Simulation summary

Calculations on LaLuN2 (space group P4/mmm, No. 123) with LDA (remark: without LO-TO splitting) yield a highest-frequency Γ mode without LO–TO splitting of 432 cm-1. Calculations on Pb2TlNbO6 (space group Amm2, No. 38) with MACE-MPA-0 (machine-learned potential) (remark: without LO-TO splitting) yield a highest-frequency Γ mode without LO–TO splitting of 744 cm-1. With PBE, we obtain for Li5InP (space group P4/mmm, No. 123) (remark: without LO-TO splitting) a highest-frequency Γ mode without LO–TO splitting of 453 cm-1. With r2SCAN, we obtain for Na2SrCdSb2 (space group Pmc21) (remark: without LO-TO splitting) a highest-frequency Γ mode without LO–TO splitting of 191 cm-1. Calculations on In3P2As (space group I-4m2, No. 119) with MACE-MPA-0 (machine-learned potential) (remark: without LO-TO splitting) yield a highest-frequency Γ mode without LO–TO splitting of 313 cm-1. Calculations on SnAlS2F (space group P4/mmm, No. 123) with PET-MAD-S 1.6 (machine-learned potential) (remark: without LO-TO splitting) yield a highest-frequency Γ mode without LO–TO splitting of 510 cm-1. Calculations on yttrium orthotantalate (space group P-4m2, No. 115) with SevenNet-l3i5 (machine-learned potential) (remark: without LO-TO splitting) yield a highest-frequency Γ mode without LO–TO splitting of 653 cm-1. As measured, YTaO4 (M fergusonite (monoclinic)) has a highest zone-centre phonon of 825 cm⁻¹ (Raman-active modes only, Raman spectroscopy). Calculations on ordered PbS0.5Se0.5 (space group R-3m, No. 166) with PET-OMat-S (machine-learned potential) (remark: without LO-TO splitting) yield a highest-frequency Γ mode without LO–TO splitting of 182 cm-1.